ordered Mo<sub>0.5</sub>W<sub>0.5</sub>Pt<sub>2</sub> (C2/m, no. 12), (100) plane strained biaxially by +0.8% by DFT-r2SCAN -> lattice constant a 4.812 Å, lattice constant b 8.380 Å, lattice constant c 4.869 Å, density 19.11 g/cm³, mean distance to the nearest neighbour 2.742 Å, shortest distance from Pt to its first shell of neighbours 2.726 Å
tetragonal zircon bismuth orthovanadate (I4<sub>1</sub>/amd, no. 141) by DFT-r2SCAN -> lattice constant a 7.309 Å, lattice constant c 6.454 Å, density 6.240 g/cm³, mean distance to the nearest neighbour 1.829 Å [experimental value: a = 7.303 Å (dreyerite, zircon type, single crystal, X-ray diffraction), density 6.25 g/cm³ (dreyerite, X-ray)]